Calculated properties

formula & space group & system & theory & remark & total energy with respect to the Pa$\bar{3}$ structure [meV atom⁻¹] \\
\hline
MgF2 & Imma & started as C2/m & PET-MAD-S 1.6+D3(BJ) (machine-learned potential) & - & 141.8 \\
NiTe2 & P63/mmc & - & revTPSS & doubtful: it includes the strain energy of another functional's geometry & 61.19 \\
γ-CuBr & F-43m & - & GFN1-xTB (tight binding) & - & -76.42 \\
rutile hafnium oxide & No. 136 & initially in the rutile phase & r2SCAN & - & -114.7 \\